Calculated properties

According to DFT (r2SCAN), monoclinic Hf1 Na2 Se3 (space group #12) has an electronic permittivity of 6.14. According to vdW-DF-cx, rhombohedral As2 Se2 Te1 (space group #166) has an energy of formation of -0.05 eV/atom.